Calculated properties

Task: estimate the rev-vdW-DF2 result for ordered GeSe0.5Te0.5 in R3m (+1% biaxial strain in the (0001) plane).
Answer: volume 27.0 Å³ per atom

Task: estimate the B3LYP+SOC result for ZnBeSeTe in R3m.
Answer: theoretical smallest direct gap 2.026 eV

Task: estimate the PBEsol result for LuBa2AsO6 in Fm-3m (remark: without LO-TO splitting).
Answer: highest zone-center phonon frequency 724 cm⁻¹

Q: What does HSE06 give for VCa2O3 in Immm (+0.8% uniaxial strain along [010])?
A: The highest zone-centre vibration of the computed cell is 510.3 cm⁻¹, the largest spin moment on one atom is 2.410 μB, the energy relative to the unstrained cell is 0.599 meV/atom and the uniaxial stress, positive in tension is 1.919 GPa.

Task: estimate the r²SCAN result for CaB2Te4 in Cccm.
Answer: density 5.029 g/cm³, mean distance to the nearest neighbour 2.431 Å, lattice constant a 6.073 Å, lattice constant b 11.13 Å, lattice constant c 11.18 Å and mean distance from the Te site to its 2 nearest neighbours 2.287 Å

Task: estimate the r²SCAN result for ordered In0.25Ga0.75Sb0.25As0.75 in Amm2.
Answer: density 5.430 g/cm³, mean distance to the nearest neighbour 2.496 Å, lattice constant a 4.162 Å, lattice constant b 8.341 Å, lattice constant c 11.81 Å and mean distance from the Sb site to its 4 nearest neighbours 2.632 Å

Q: What does PBEsol give for ZnAgPdCa in R3m?
A: The elastic Debye temperature is 241.1 K.

Q: What does PET-OMat-S (machine-learned potential) give for MoHgInF6 in P312 (on the lattice of MoZnInF6) (remark: without LO-TO splitting)?
A: The highest zone-center phonon frequency is 456 cm⁻¹.

Task: estimate the PBEsol result for ZnCdHf in P4/nmm (on the lattice of HfAgZn).
Answer: density of states within about 0.2 eV of the Fermi level 0.566 states/eV per atom, Drude plasma energy (mean over directions) 4.527 eV, Drude plasma energy (in the basal plane) 4.889 eV, Drude plasma energy (along c) 3.699 eV, resistivity times mean free path, ρλ (mean over directions) 12.98 10⁻¹⁶ Ω m² and resistivity times mean free path, ρλ (in the basal plane) 11.01 10⁻¹⁶ Ω m²

Task: estimate the HSE06 result for Cd3SnS2Te2 in P3m1 (at 6 GPa).
Answer: lowest optical phonon at the zone centre (negative if imaginary) -35.50 cm⁻¹

Task: estimate the r2SCAN+D3(BJ) result for rock-salt MgSe in Fm-3m (+1.2% uniaxial strain along [001]).
Answer: energy relative to the unstrained cell 1.020 meV/atom and uniaxial stress, positive in tension 1.333 GPa

Q: What does PBEsol give for Sn2CdO5 in Cmcm?
A: The shear modulus (Hill average) is 42.11 GPa, the Young's modulus (Hill average) is 115.1 GPa, the Poisson's ratio (Hill average) is 0.367, the longitudinal speed of sound in a polycrystal is 5.635 km/s and the transverse speed of sound in a polycrystal is 2.582 km/s.

Task: estimate the r2SCAN+rVV10 result for GaGeTe in C2/m (+0.75% uniaxial strain along [100]).
Answer: lattice constant a 7.069 Å, lattice constant b 4.044 Å, lattice constant c 11.90 Å, density 5.377 g/cm³, mean distance to the nearest neighbour 2.503 Å and shortest distance from Ge to its first shell of neighbours 2.425 Å
Experiment gives unstrained GaGeTe (rhombohedral, R-3m) a density of 5.46 g/cm³ (calculated from lattice parameters, X-ray).

Task: estimate the PBEsol result for TaTl2KO4 in Cm (-0.5% biaxial strain in the (001) plane).
Answer: lowest optical phonon at the zone centre (negative if imaginary) 22.64 cm⁻¹, mean electronic relative permittivity 4.213 and long-wavelength refractive index (mean over directions) 2.053

Q: What does rVV10 give for ordered GaTe0.125Se0.875 in P3m1?
A: The lowest optical phonon at the zone centre (negative if imaginary) is 11.89 cm⁻¹.

Q: What does SCAN give for LiAgO2 in C2/m?
A: The theoretical smallest direct gap is 1.272 eV.

Q: What does PBEsol give for Zr2CB in Pmma (remark: without LO-TO splitting)?
A: The highest zone-center phonon frequency is 596 cm⁻¹.

Q: What does vdW-DF-cx give for CuHfSc2 in P4/mmm?
A: The volume is 19.4 Å³ per atom.

Q: What does HSE06 give for NiTi2 in I4/mmm (on the lattice of Ti2Pd)?
A: The lowest optical phonon at the zone centre (negative if imaginary) is 132.2 cm⁻¹.

Task: estimate the MS-B86bl result for Pb4SiGe3 in P3m1 (remark: doubtful: it includes the strain energy of another functional's geometry).
Answer: formation energy 0.31 eV per atom

Q: What does r²SCAN give for Sr2LiNSe in P4/mmm?
A: The formation energy is -1.31 eV per atom.

Task: estimate the PBEsol result for CaScZn4 in Pmmm.
Answer: elastic Debye temperature 345.4 K

Task: estimate the r²SCAN result for CrMo3 in Immm (-1% biaxial strain in the (001) plane) (remark: without LO-TO splitting).
Answer: highest zone-center phonon frequency 283 cm⁻¹

Task: estimate the PET-OMat-S (machine-learned potential) result for CuAg in Pm-3m (on the lattice of PdCu) (remark: without LO-TO splitting).
Answer: highest zone-center phonon frequency 220 cm⁻¹